| crystal | case | method | remark | C_Q (e²qQ/h) of ⁷¹Ga [MHz] |
|---|---|---|---|---|
| a-InGaZnO4 obtained at a quenching rate of 270 K ps⁻¹ | Ga atom (bonded to 4 O; 3.15 Å from the defect) at an O vacancy holding two H (charge +2; as one H on metal and a hydroxyl; the missing O was bonded to 2 In and 1 Ga; nearest metals Ga at 1.8 Å, In at 2.4 Å, Zn at 2.9 Å, In at 3.0 Å and In at 3.7 Å) | LAK on r2SCAN geometries | such values missed their lab check; a learned potential made the glass; the sign means little, as η is near 1 | -16.7 |